DFT results

We ran MACE-MPA-0 (machine-learned potential) on VSnO2 (R-3m) (remark: doubtful: the cell is unstable against strain in DFT) and found that its elastic constant C44 is 37.98 GPa, its Poisson's ratio (Hill average) is 0.317, its longitudinal speed of sound in a polycrystal is 5.629 km/s, its transverse speed of sound in a polycrystal is 2.916 km/s and its elastic Debye temperature is 402.1 K.

When Be2CuScTe4 (I-42m) is calculated with SevenNet-l3i5 (machine-learned potential), the elastic constant C44 is 22.28 GPa, the Poisson's ratio (Hill average) is 0.338, the longitudinal speed of sound in a polycrystal is 3.721 km/s, the transverse speed of sound in a polycrystal is 1.842 km/s and the elastic Debye temperature is 205.1 K.

When RuGe4 (P3_121) is calculated with r²SCAN, the elastic constant C44 is 57.31 GPa, the Poisson's ratio (Hill average) is 0.326, the longitudinal speed of sound in a polycrystal is 4.750 km/s, the transverse speed of sound in a polycrystal is 2.416 km/s and the elastic Debye temperature is 311.1 K.

When SrPtPb6 (P4/mmm) is calculated with MACE-MPA-0 (machine-learned potential), the elastic constant C44 is 1.54 GPa and the Poisson's ratio (Hill average) is 0.422.